Within PET-MAD-S 1.6 (machine-learned potential), a neutral v_B center in GaB2As3 [Cm] (30-atom supercell, elemental reference states) is found to have a ΔE_f of 2.49 eV.
The (10-10) surface of MnPdTe2 [P-3m1] (10.7 Å film) was studied in DFT (LDA), where its work function equals 4.98 eV.
SnSiGe2O8 [P2] was studied in SevenNet-l3i5 (machine-learned potential), where its v_t (polycrystal) equals 4.308 km s⁻¹ and its Θ_D (elastic) equals 668.5 K.
a TiSiC2(11-20) slab [P3m1] (6.5 Å slab) was studied in HSE03, where its theoretical energy gap equals 1.37 eV.